DFT results

When CsI6InRb2 (space group R3) (fixed CsRb2YI6 cell) is calculated with GW (G₀W₀@HSE06), the theoretical lowest direct band-gap energy E_dir is 4.220 eV.
When Au2Mo3Ta (space group Amm2) is calculated with HISS, the mean atomic volume is 16 Å³/atom.
When Cs2F6PRb (space group Fm-3m) (fixed Cs2RbAsF6 cell) is calculated with LDA, the average ε∞ is 2.527, the mean long-wavelength refractive index is 1.590, the double refraction (ne − no) is 0.000 and the lowest optical-branch frequency at the BZ center (negative for an imaginary mode) is -97.83 1/cm.
When In2MgS3Se (space group P1) is calculated with PBEsol+D3(BJ), the theoretical band-gap energy is 1.7 eV.